DFT results

[HSE06 with spin–orbit coupling] AgZn2AlTe4 [I-42m], holes: highest power factor over relaxation time (300 K) = 5.9 ×10¹⁰ W/(m K² s), highest power factor over relaxation time (600 K) = 18 ×10¹⁰ W/(m K² s), highest power factor over relaxation time (900 K) = 33 ×10¹⁰ W/(m K² s)
[r²SCAN with spin–orbit coupling] NdBi2O4I [No. 123], valence-band holes: highest power factor over relaxation time (300 K) = 17 ×10¹⁰ W/(m K² s), highest power factor over relaxation time (600 K) = 33 ×10¹⁰ W/(m K² s), highest power factor over relaxation time (900 K) = 48 ×10¹⁰ W/(m K² s)